First-principles data

r²SCAN+rVV10 gives a short-circuited Hf(0001)/wurtzite Al0.75Y0.25N(0001)/Hf(0001) capacitor (8 cation planes thick, ordered alloy with zigzag chains of the rarer cation, hcp Hf strained to fit the film, single domain, at the interface that the polarization points away from) (remark: not checked against measurements; the electrode is strained by up to 5.0%; an interface reacted) a surface density of contacts between the film's Y and the electrode's Hf of 10.7 per nm², a shortest Y(film)–Hf(electrode) distance of 3.12 Å and an average Y(film)–Hf(electrode) bond length of 3.45 Å. HSE06-D3(BJ)//r²SCAN+rVV10 predicts that the reaction Pb* + F* + Zn(C2H5)2(g) → Pb(C2H5)* + ZnF(C2H5)(g) at a top Pb atom (originally bonded to 7 F) on (111) crystal plane of beta-phase PbF2, as a surface (1.35 nm² cell) (remark: not checked against measurements; may include a rearrangement of the surface) has a reaction energy of the ligand's uptake of 1.37 eV. PBEsol on rescaled r²SCAN geometries predicts that cleavage along a (001) plane doped with P at Si sites in molybdenum disilicide (MoSi2) (I4/mmm) (C11b structure, 2.44 P per nm² or 1 per 4 primitive cells of the plane, neutral cell, cut between atomic planes 1.33 Å apart, with Si outermost on both sides) (remark: not checked against measurements) has a rigid ΔW_sep per P atom (doped minus pure crystal) of -0.94 eV, a rigid-block cohesive strength estimated at the separation of maximum traction in r2SCAN of 34.8 GPa and a peak traction change Δσ_max/σ_max,0 relative to the pure crystal (estimated at the r²SCAN peak opening) of -3.0 %. LC-ωPBE-D3(BJ)/SMD//B3LYP-D4 gives the process SiF(SiH3)3 + HOCl → HCl + SiF(SiH3)2(OSiH3) in the aqueous phase (undissociated molecules at 1 mol/L in pure water, no explicit solvent) (remark: checked against only a few measurements) a free energy of reaction ΔGr (T = 25 °C) of -425.8 kJ/mol. r²SCAN+rVV10//rev-vdW-DF2 gives scission of Al(C2H5)(CH3)* into Al(C2H5)* and CH3* on Al-terminated ZrAl3 (110) in the D0₂₃ (ZrAl3-type) structure (remark: the same calculation in rev-vdW-DF2 missed its lab check; the top lies below the separated reactants or products) a transition-state energy relative to the adsorbed reactant of -0.04 eV. r²SCAN on HSE06 geometries predicts that a pair made of beryllium substituting for gallium and manganese substituting for gallium in wurtzite gallium nitride (P63mc) (charge -1, spin 2, about Cs symmetry, nucleus: Be with 4 N at 1.82 to 1.83 Å, part of the defect, 3.13 Å from the atom with the most spin) has an A_iso(⁹Be) of -0.90 MHz, an axial component b of the beryllium-9 hyperfine tensor (A∥ = A_iso + 2b) of -0.35 MHz, a beryllium-9 nuclear quadrupole coupling constant (NQCC) of 0.10 MHz and a N↑ − N↓ in the atom's Voronoi cell of 0.014 electrons. HSE06 on r²SCAN geometries predicts that a Zn atom (bonded to 5 O at 1.90 to 2.48 Å) in amorphous In-Zn-O with In:Zn = 2:1 (defect-free, quenched sample 4) (remark: such values missed their lab check; a learned potential made the glass) has a ⁶⁷Zn NQCC (C_Q) of 46.6 MHz. transition-state theory with Eckart tunneling on CCSD(T)//ωB97X-D3(BJ) predicts that the gas-phase ligand exchange Pt(CH3)2(CO)2 + AlH3 → PtH(CH3)(CO)2 + AlH2(CH3) (remark: not checked against measurements; a lower saddle may exist; overstated, as the saddle lies below the reactants; its basis overbinds saddles with such heavy atoms, so the barrier is probably too low) has a log10 of the high-pressure-limit rate constant (cm³ molecule⁻¹ s⁻¹) at 100 °C of -10.5, a log10 of the high-pressure-limit rate constant (cm³ molecule⁻¹ s⁻¹) at 200 °C of -11.2, a log10 of the high-pressure-limit rate constant (cm³ molecule⁻¹ s⁻¹) at 300 °C of -11.6 and a log10 of the high-pressure-limit rate constant (cm³ molecule⁻¹ s⁻¹) at 400 °C of -11.9. rev-vdW-DF2//r²SCAN+rVV10 gives the removal of one surface atom as GeO(g) on H-terminated Ge(110) (one H per top Ge) with 4.4 O per nm² adsorbed (1.36 nm² cell) (remark: not checked against measurements; an upper bound) a ΔE_rem (minimum over sites found, any ligands supplied by the surface) of 3.22 eV. r²SCAN on HSE06 geometries gives a pair made of sulfur substituting for nitrogen and zirconium substituting for aluminum in wurtzite aluminum nitride (P63mc) (charge 0, spin 1, about C3v symmetry, nucleus: Al with 3 N at 1.85 to 1.87 Å and 1 S at 2.19 Å, 3.77 Å from the atom with the most spin, mean of 3 alike) a quadrupole coupling constant CQ(²⁷Al) of 9.19 MHz and a N↑ − N↓ in the atom's Voronoi cell of 0.025 electrons. r²SCAN+rVV10//rev-vdW-DF2 predicts that the reaction Sc(Me-amd)Cp2(g) + 15/8 SiH2Cl2(g) → ScSi(s) + 5/2 CpH(g) + 7/8 SiHCl3(g) + 3/2 HCN(g) + 17/8 H2(g) + 1/4 N2(g) + 9/8 HCl(g) (Me-amd: N,N'-dimethylacetamidinate) (remark: this method missed its lab check, putting depositions too far uphill) has a ΔE_elec of reaction of 7.43 eV, a reaction free energy ΔG(T = 200 °C, pi = 1 bar for each gas) of 3.28 eV, a reaction free energy ΔG(T = 300 °C, pi = 1 bar for each gas) of 2.54 eV and a reaction free energy ΔG(T = 400 °C, pi = 1 bar for each gas) of 1.80 eV. r²SCAN+rVV10 predicts that W(NtBu)2(NMe2)2 adsorbed on amorphous Al2O3 with 7.2 F per nm² (coverage 0.45 per nm², intact) (remark: not checked against measurements; one small patch, and a learned potential made the glass; the surface is metastable, as it has a lower form) has an Ead (negative values indicate attraction to the surface) of -2.33 eV.